First-principles data

Q: What does ωB97M-V//ωB97X-D3(BJ) give for the gas-phase dissociative ionization e⁻ + GeF4(thf) → GeF3(thf) + F⁺ + 2 e⁻ (thf: tetrahydrofuran) (remark: not checked against measurements)?
A: The thermochemical threshold at 0 K is 22.67 eV.

Q: What does HSE06-D3(BJ)//r²SCAN+rVV10 give for MoO2Cl2 adsorbed on a full inhibitor layer of hexafluoroacetylacetone (enol) (bound by Hhfac + OH* → C5HO2F6* + H2O; 2.7 per nm²), less one molecule per cell, on a-Al2O3 with a surface OH coverage of 7.2 per nm² (in-plane cell area 1.11 nm²) (remark: not checked against measurements; one patch of a glass that a learned potential made; the slab has a lower form)?
A: The molecular ΔE_ads (negative for binding) is -0.61 eV.

Q: What does r2SCAN give for diffusion of interstitial H in Ta2AlC in #194 (at the highest-energy saddle point for 3D diffusion, H coordinated by 1 C) (remark: rough, from a coarse k-mesh)?
A: The Ω_rel is 1.9 Å3.

Q: What does r²SCAN+rVV10//rev-vdW-DF2 give for CHCHCHCHC(a) → CCHCHCHC(a) + H(a) on the Ir(111) facet (remark: the same calculation in rev-vdW-DF2 missed its lab check)?
A: The Ea from the adsorbed reactant is 0.49 eV.

Q: What does LAK on r²SCAN geometries give for an In atom (bonded to 6 O at 2.11 to 2.61 Å) in amorphous InGaZnO4 of low density (4.75 g/cm³) (defect-free, quenched sample 8) (remark: such values missed their lab check, which had only other elements; a learned potential made the glass)?
A: The C_Q(¹¹⁵In) is 285 MHz.

Q: What does HSE06 give for a S-for-F substitution (S_F) in CaF2 in #225 (remark: a further charge may be stable; the carriers may be the host's own; a charge may not be stable; not checked against measurements)?
A: The maximum stable charge state is 5 e.

Task: estimate the ωB97M-V/C-PCM//B3LYP-D4 result for aqueous-phase Si–O bond scission by H3PO4 + H3O⁺ in the SiO2 model cluster SiF3-OSiH3 (associative reaction path, 1 M etchant as a preformed complex, 3 added explicit waters) (remark: this method missed its lab check).
Answer: Gibbs free energy of the reactant complex relative to the separated reactants at 25 °C 31.0 kJ mol⁻¹, relative Gibbs energy of TS1 (Si-O formation, 25 °C, separated reactants taken as zero) 42.9 kJ mol⁻¹, Gibbs free energy of the first intermediate (adduct) relative to the separated reactants at 25 °C 28.9 kJ mol⁻¹, TS2 free energy referenced to the free reactants (H-transfer step, T = 25 °C) 47.3 kJ mol⁻¹, Gibbs free energy of the second intermediate (adduct) relative to the separated reactants at 25 °C 39.4 kJ mol⁻¹ and Gibbs free energy of the product complex relative to the separated reactants at 25 °C 37.0 kJ mol⁻¹

Task: estimate the RPBE ΔSCF on r²SCAN+rVV10 geometries result for a C atom (bonded to 3 H and N; one of 2 alike) of intact adsorbed SiMe3(NMe2) on clean Co(0001) surface (1.19 nm⁻² coverage) (remark: its lab check passed, but had no case like this).
Answer: C 1s BE (vs. EF, one-point calibration to experiment) 285.51 eV

Task: estimate the r2SCAN result for ZrO2 (polar orthorhombic, No. 29) doped with La and Ta on 12.5% and 12.5% of the cation sites respectively (fully relaxed, one Zr24La4Ta4O64 special quasirandom structure (SQS), single-domain, x_1 along the long axis and x_3 along P, with P referenced to fluorite) (remark: not checked against measurements; the polar phase is strongly distorted; functionals disagree widely).
Answer: effective thin-film piezoelectric constant d33,f, clamped in plane, along c -9.56 pm/V

Q: What does harmonic transition-state theory on rev-vdW-DF2 give for Al(CH3)2Cl(ads) → Al(CH3)2(ads) + Cl(ads) on θ-CuAl2(001) (Al termination, N precoverage 10.9 nm⁻²) (slab cell with a surface area of 1.46 nm²) (remark: this method missed its lab check on clean surfaces' barriers; the surface itself rearranges; may include a further rebuilding of the surface; any barrier to entering the layer is left out)?
A: The decadic logarithm of the reactive sticking coefficient at 300 °C in the absence of blocking by the layer is 0.0.

Q: What does r²SCAN+rVV10 give for a surface Al atom (bonded to 8 Al, and to O of the adsorbate; level with the adsorbate-free surface's top heavy atom; one of 2 alike) beside the adsorbed product of the step MoO2Cl2 → MoOCl2* + O* on clean Al(111) surface (0.91 nm⁻² coverage) (remark: the product may have lower forms)?
A: The minimum bond distance r_min(Al–Al) is 2.79 Å, the largest bond length d(Al–Al) is 2.87 Å and the interatomic distance of the Al-O bond (substrate to adsorbate) is 1.84 Å.

Q: What does r2SCAN give for In at the symmetric [1-210] tilt grain boundary with (10-11) boundary plane in hcp Ru (1 solute atom per 0.66 nm²) (remark: this method missed its lab check)?
A: The min E_seg vs. substitutional solute in bulk Ru (E_seg < 0: segregation favored) is -0.34 eV.

Q: What does r²SCAN+rVV10 give for an Cu self-adatom on Cu(110)?
A: The d_min(adatom–Cu) at the lowest-energy adsorption site is 2.32 Å, the adatom height at the lowest-energy site, relative to the outermost atom of the clean surface is 1.10 Å, the Bader charge in the ground-state adsorption site is -0.03 e and the adatom spin moment magnitude (Hirshfeld) at the preferred adsorption site is 0.00 μ_B.

Q: What does r²SCAN + T-matrix and Boltzmann transport give for a C-for-Al substitution (C_Al) in wurtzite AlN in #186 (neutral, off-center C, 1 unpaired electron, defect concentration 1×10²⁰ cm⁻³, 300 K, RTA) (remark: this method missed its lab check; leaves out scattering by the defect's spin or reorientation)?
A: The frequency below which phonons carry 50% of the heat is 3.5 THz and the phonon MFP at 50% thermal conductivity accumulation is 560 nm.

Task: estimate the scalar-relativistic PBE0 result for the isolated neutral O–Ne diatomic system (lowest-lying state found, measured from the free-atom dissociation limit) (remark: not checked against measurements).
Answer: pair interaction energy at an interatomic distance of 2.2 Å 0.135 eV, pair interaction energy at an interatomic distance of 2.4 Å 0.048 eV and pair interaction energy at an interatomic distance of 2.6 Å 0.014 eV

Q: What does rev-vdW-DF2//r²SCAN+rVV10 give for the reaction O-H* + Hf(MeCp)2Me(OMe) → O-Hf(MeCp)2Me* + MeOH (Hf(MeCp)2Me(OMe) = methoxo(methyl)bis(methylcyclopentadienyl)hafnium) on (0001) surface of β-Si3N4 with 6.0 OH and 6.0 NH groups per square nanometre (in-plane cell area 1.50 nm²) (remark: not checked against measurements; the slab has a lower form)?
A: The reaction energy to the adsorbed products, relative to the separated reactants is -0.41 eV, the reaction energy including product desorption, relative to the separated reactants is -0.34 eV, the annealed-surface reaction energy, separated reactants to separated products is -0.45 eV and the product desorption energy is 0.08 eV.

Q: What does ωB97M-V//ωB97X-D3(BJ) give for Br⁻ formation from gaseous AsCl2Br by electron-induced ion-pair dissociation, leaving AsCl2⁺ (remark: not checked against measurements)?
A: The thermochemical threshold at 0 K is 7.86 eV.

Q: What does HSE06 give for an interstitial C atom (C_i) in m-HfO2 (in the lowest-energy configuration along its migration path) (remark: a rival form or path lies close; not checked against measurements)?
A: The lowest eigenvalue of the elastic dipole tensor in charge state -2, with the Fermi level at the VBM (positive for lattice expansion) is 6.4 eV, the intermediate principal double-force moment of the defect (elastic dipole, positive = expansive), charge -2, Fermi level at the top of the valence band is 11.1 eV and the P1 in the -2 charge state for EF = Ev (elastic dipole principal values ordered P1 ≥ P2 ≥ P3, positive for dilatation of the crystal) is 19.6 eV.

Task: estimate the PBE0-D3(BJ)/SMD//B3LYP-D4 result for the aqueous cleavage of the Si-C bond of Si(OSiH3)3-CH3 (a cluster model of a low-k organosilicate) by NH2O⁻ (3 further explicit waters, etchant at 1 mol/L, associative path) (remark: this method missed its lab check; B3LYP-D4 and ωB97M-V disagree, so the saddle may be misplaced).
Answer: Gibbs energy of activation at 25 °C taken as the largest increase from the reactants or any preceding minimum 130.6 kJ mol⁻¹ and log10 of the per-bond transition state theory rate in s⁻¹ at 25 °C in 1 M etchant -10.1

Q: What does r2SCAN give for chromium diffusion along the Σ5 (310)[001] symmetric tilt grain boundary in fcc gold (remark: this method missed its lab check; may depend on the cell's width; metastable, as the host can rebuild around the defect)?
A: The activation energy difference relative to bulk diffusion, along the easiest direction is -0.38 eV and the activation energy of the triple product sδD_gb minus that of bulk diffusion (easiest direction) is -0.39 eV.

Task: estimate the HSE06+rVV10 on r²SCAN+rVV10 geometries result for one palladium atom on an unsupported 1T-PtSe2 monolayer with two selenium vacancies, one on each side, at the closest possible distance (remark: the same calculation in r2SCAN+rVV10 missed its lab check).
Answer: binding energy at the most stable site, relative to the free atom (positive = bound) 4.28 eV, transition-state energy for penetration relative to the free atom -2.29 eV, energy change from an adatom on the pristine sheet to the most stable site -2.08 eV and energy difference between the penetration transition state and an adatom on the pristine sheet, positive if the transition state is higher -0.08 eV

Task: estimate the ωB97X-D3(BJ) result for gaseous ZrClBr3⁻ (doublet, anion of: tribromochlorozirconium).
Answer: E_ZPE 0.088 eV, lowest harmonic frequency 36 1/cm and ω_max (harmonic) 352 1/cm

Task: estimate the HSE06 on r²SCAN geometries result for an O atom (neighbours Zn at 1.98 Å (which has 4 O), Zn at 2.07 Å (5 O), Zn at 2.08 Å (4 O), In at 2.22 Å (5 O); H at 2.21 Å; 2.21 Å from the defect) at interstitial H (charge 0; as H on metal; nearest metals Zn at 1.7 Å, Zn at 2.0 Å, Zn at 2.2 Å, Zn at 2.7 Å and Zn at 2.8 Å) in non-crystalline In-Zn oxide of metal composition In:Zn = 1:3 (remark: a learned potential made the glass; the structure isn't a minimum in HSE06; this form is never the stable one in HSE06).
Answer: s-orbital spin population in the atom's PAW sphere 0.008 electrons and p-orbital spin population in the atom's PAW sphere 0.155 electrons

Q: What does r²SCAN+rVV10//rev-vdW-DF2 give for the reaction Al(N(CH3)2)Cl* → Al(N(CH3)2)* + Cl* on Al-terminated Al3Ti(110) (remark: this method puts whole depositions too far uphill)?
A: The ΔrE for separately adsorbed species is 0.99 eV.

Task: estimate the HSE06-D3(BJ)//r²SCAN+rVV10 result for the reaction PH3(g) → PH2* + H* (dissociative adsorption; PH2 goes to the Ga atom and H to the Ge atom) at the two atoms of one dimer (bare Ge and bare Ga) on clean Ge(001)-2×1 (2.56 nm² cell) (remark: r2SCAN+rVV10 missed its lab check on barriers).
Answer: saddle-point energy relative to the separated reactants 0.21 eV and energy barrier of the reverse step 1.34 eV

Q: What does ωB97X-D3(BJ) give for gaseous GeMe(OMe)2⁻ (singlet, anion of: dimethoxo(methyl)germanium)?
A: The Hirshfeld atomic charge of Ge is 0.04 e, the Hirshfeld charge on the CH₃ ligand is -0.26 e and the partial charge on each coordinated methoxy group in the Hirshfeld scheme is -0.39 e.

Task: estimate the PBE0-D3(BJ)//ωB97X-D3(BJ) result for the gas-phase dissociative ionization e⁻ + NbO(OMe)3 → Nb(OMe)3⁺ + O + 2 e⁻ (remark: not checked against measurements).
Answer: thermochemical threshold at 0 K 13.20 eV

Q: What does ωB97M-V//r²SCAN+rVV10 give for the reaction O-H* + HfCl4 → O-HfCl3* + HCl (first ligand exchange) on hydroxylated MgO(111), with 13.1 bridging OH per nm² (0.91 nm² cell) (remark: r2SCAN+rVV10 missed its lab check on barriers)?
A: The barrier height referenced to the adsorbed state is 0.62 eV, the saddle-point energy relative to the separated reactants is -2.03 eV and the reverse barrier from the adsorbed products is 0.58 eV.

Q: What does r2SCAN give for interstitial H next to interstitial H in wurtzite BeO in P63mc (in its lowest form at each charge) (remark: the pair may not be bound; not checked against measurements)?
A: The (2+/0) CTL above the VBM is 3.09 eV, the ∂(ε(+2/0) − E_VBM)/∂P is -7 meV/GPa and the d[EC − ε(+2/0)]/dP is 56 meV/GPa.

Q: What does transition-state theory on RPBE//r²SCAN+rVV10 give for the reaction AsH3(g) → AsH2* + H* (dissociative adsorption) at two neighbouring rebonded atoms at a step's foot (bare Ge and bare Ge) on otherwise H-terminated Si(001)-(2×1) with rebonded SB steps (in-plane supercell area 4.73 nm²) (remark: r2SCAN+rVV10 missed its lab check on barriers)?
A: The lg(k/s⁻¹), adsorbed state → TS, at 400 °C is 11.0, the lg(k/s⁻¹), adsorbed state → TS, at 600 °C is 11.2 and the lg(k/s⁻¹), adsorbed state → TS, at 800 °C is 11.4.

Task: estimate the optB88-vdW//rev-vdW-DF2 result for the reaction Hf(N(CH3)2)3N* → Hf(N(CH3)2)2N* + N(CH3)2* on Hf/N-terminated HfN(100) (remark: the same calculation in rev-vdW-DF2 missed its lab check; the program warned about an electronic state).
Answer: Ea from the adsorbed reactant 1.12 eV

Q: What does LDA give for vacancy-compensated N-doped tetragonal ZrO2 (P42/nmc), with N on 3.12% of anion sites and vacancies on 1.56% of O sites (coherent with the polar phase's (001) plane at 0% biaxial strain, in its own energetically preferred orientation, Zr32O61N2 simulation cell) (remark: not checked against measurements)?
A: The calculated VBM–CBM gap (counting any defect levels) is 3.49 eV.